Calculated properties

crystal	space group	method	charge-current spin polarization P_j [%]
Rb₃Pu₃SnSe₈	R-3m, no. 166	r2SCAN+rVV10	-53
Ca₅Ir₃O₁₂	P-62m, no. 189	r²SCAN	-31